DFT results

When Ru at the Σ5 (310)[001] symmetric tilt grain boundary in fcc Ir (one solute atom per 0.94 nm²) is calculated with RPBE (remark: the same calculation in r2SCAN missed its lab check), the energy change on moving the solute from a substitutional site in bulk Ir to the most stable segregation site is -0.06 eV. When S at the coincidence interface of Ir(111) with Si-terminated 3C-SiC(111) (substituting on the most open Ir site, one solute atom per 0.77 nm², matched at 4:3 surface cells, rotated by 30°, SiC strained by 1.9% and 1.9%) is calculated with DFT-r2SCAN (remark: not checked against measurements; an idealized interface, with no sites tried inside the SiC), the solute segregation energy, referenced to a substitutional site in bulk Ir (negative values favour segregation) is -1.17 eV. We ran DFT-PBEsol on O at the coincidence interface of Ir(111) with O-terminated α-quartz SiO2(0001) (areal solute density 1/0.83 nm⁻², commensurate 13:4 surface cells, θ = 13.9°, ε(SiO2) = -0.4%, -0.4%) (remark: not checked against measurements; an idealized interface, with no sites tried inside the SiO2; the partner has distorted) and found that its energy change on moving the solute from a substitutional site in bulk Ir to the most stable segregation site is -3.05 eV. We ran DFT-PBEsol on Th at the coincidence-site interface formed by Ir(111) and wurtzite-type AlN(000-1) with N termination (areal solute density 1/0.77 nm⁻², commensurate 4:3 surface cells, θ = 30°, ε(AlN) = 1%, 1%) (remark: not checked against measurements; an idealized interface, with no sites tried inside the AlN) and found that its energy change on moving the solute from a substitutional site in bulk Ir to the most stable segregation site is -4.02 eV. When Co segregant at the N-terminated Ir(111)/TiN(111) coincidence interface (areal solute density 1/1.02 nm⁻², commensurate 16:13 surface cells, θ = 13.9°, ε(TiN) = 0.8%, 0.8%) is calculated with DFT-r2SCAN (remark: not checked against measurements; an idealized interface, with no sites tried inside the TiN), the energy change on moving the solute from a substitutional site in bulk Ir to the most stable segregation site is -0.64 eV. We ran DFT-r2SCAN on Cl at the Ir(111)/α-Al2O3(0001) coincidence interface with Al-terminated α-Al2O3 (areal solute density 1/0.77 nm⁻², commensurate 3:1 surface cells, θ = 30°, ε(Al2O3) = -1.1%, -1.1%) (remark: not checked against measurements; an idealized interface, with no sites tried inside the Al2O3; the cell's two interfaces act on each other across the thin layer) and found that its energy change on moving the solute from a substitutional site in bulk Ir to the most stable segregation site is -2.17 eV. We ran DFT-PBEsol on P at the coincidence interface of Ir(111) with Ta-terminated WC-type TaN(0001) (one solute atom per 1.02 nm², matched at 16:13 surface cells, rotated by 13.9°, TaN strained by 2.7% and 2.7%) (remark: not checked against measurements; an idealized interface, with no sites tried inside the TaN) and found that its energy change on moving the solute from a substitutional site in bulk Ir to the most stable segregation site is -1.15 eV. When O at the Ir/β-Si3N4 coincidence phase boundary, (111) plane of Ir against (0001) plane of β-Si3N4 (areal solute density 1/1.60 nm⁻², commensurate 25:3 surface cells, θ = 30°, ε(Si3N4) = 3.2%, 3.2%) is calculated with DFT-r2SCAN (remark: not checked against measurements; an idealized interface, with no sites tried inside the Si3N4), the energy change on moving the solute from a substitutional site in bulk Ir to the most stable segregation site is -3.92 eV. When F-segregated Ir(111)/Ti(0001) coincidence interface (1 solute per 1.02 nm², 16:13 surface unit cell match, twist angle 13.9°, Ti strain 2.7% and 2.7%) is calculated with DFT-r2SCAN (remark: not checked against measurements; an idealized interface, with no sites tried inside the Ti; the interface's composition is only metastable; a lower structure may exist; a lower, rearranged form isn't counted), the energy change on moving the solute from a substitutional site in bulk Ir to the most stable segregation site is -5.63 eV.